Simulation summary

Compound & Case & Functional & Remark & lg(A/s⁻¹) for the forward reaction of the adsorbed reactant, T = 250 °C & Base-10 logarithm of the unimolecular rate constant from the adsorbed state in s⁻¹ at 250 °C \\
\hline
methylated amorphous SiO2 with 2.8 Si-CH3/nm² and 1.4 OH/nm² (model of SiOCH) & reaction PhSH → SPh* + H* (by S-H scission, opening one of the surface's Si-O bonds; PhSH = benzenethiol), 10 Pa gas pressure, 1.45 nm² cell & transition-state theory on r2SCAN+rVV10 & this method missed its lab check on sticking probabilities; one patch of a glass that a learned potential made; the saddle may be that of another motion; the slab may have a lower form; with estimated vibrations & 11.8 & -9.6 \\